Computed values

Compound	Symmetry	System	Functional	Defect formation energy [eV]
Ag₁₂InAl₃	No. 123	neutral v_Ag defect (site 1 of 5), 32-site supercell, all Δμ = 0 relative to the elemental phases	DFT-PBEsol	0.62
Sc₂FeAl₄Si₂	No. 139	neutral Arᵢ defect, 36-site supercell, all Δμ = 0 relative to the elemental phases	DFT-r2SCAN	6.60